Calculated properties

HSE06 ΔSCF on r2SCAN+rVV10 geometries run on pristine α-Al₂O₃(0001), surface Al atom (bonded to 3 O, and to Co of the adsorbate; 0.4 Å above the adsorbate-free surface's top heavy atom) beside the adsorbed product of the step CCTBA → CO* + C11H10Co2O5* (CCTBA dissociates at its Co-C bond), areal coverage of 0.73 per square nanometer (remark: its lab check passed, but had no case like this; the product may have lower forms) finished: XPS chemical shift of Al 2p3/2 from the substrate component = -0.52 eV
PBEsol ΔSCF on r2SCAN+rVV10 geometries run on AlN(0001) with 3/4 ML of F (1 ML = one per top-layer Al atom), surface Al atom (bonded to 3 N and F; 1.8 Å below the adsorbate-free surface's top heavy atom; Al-N 1.87 to 1.93 Å, Al-F 1.91 Å) beside intact adsorbed Hf(NMe2)4, areal coverage of 1.00 per square nanometer (remark: its lab check passed, but had no case like this; the slab has an unscreened polarization field; partly dissociated, with a bond stretched by over 18%; the slab's own field lowers the top's lines by roughly 0.55 eV against the substrate's; a bond of the surface opens) finished: XPS chemical shift of Al 2p3/2 from the substrate component = 0.69 eV